First-principles data

1. monoclinic HfO2 (P21/c), Si on Hf's site next to interstitial Li, charge -1, C1 symmetry: PBEsol at r²SCAN's lattice interatomic distance d_Si–O from the defect Si, averaged over 2 adjacent O atoms 1.720 Å, interatomic distance d_Li–O from the defect Li, averaged over 2 adjacent O atoms 1.939 Å
2. HfZrO₄ (No. 7), Si–vacancy complex (Si_Hf–V_Zr), polar orthorhombic phase, alternating Hf and Zr (001) layers, charge state -4, C1 symmetry: r²SCAN interatomic distance d_Si–O from the defect Si, averaged over 2 adjacent O atoms 1.607 Å, net spin magnetic moment 0 Bohr magnetons